Computed values

Crystal  Functional  Remark  Density [g/cm³]  Young's modulus [GPa]  Mean coordination of the cations  Mean bond length [Å]  Formation energy [eV/atom]
amorphous Hf66Zr26La8 oxide  r²SCAN+rVV10  a learned potential made the glass  8.115  148.199  6.450  2.145  -3.729